Simulation summary

| Formula | Case | Theory | Remark | ν̃_harm [cm-1] |
|---|---|---|---|---|
| alpha-cristobalite SiO2 (101) surface carrying 4.9 × 10¹⁴ single silanols/cm² | band of the bend of OH bonded to Si (mixed with the Si-O stretch of OH bonded to Si; motion of the slab's own bonds; the 2nd highest in wavenumber of 3 such; one mode per cell) at the reacting site before the step Hf-O-H* + ZrCl4 → Hf-O-ZrCl3* + HCl (earlier: HfCl4 binds at O-H and loses Cl as HCl, then H2O replaces the grafted group's Cl with OH, releasing HCl (three times)), supercell cross-section 1.6 nm² | DFT-PBEsol | such values missed their lab check in r2SCAN+rVV10 | 991 |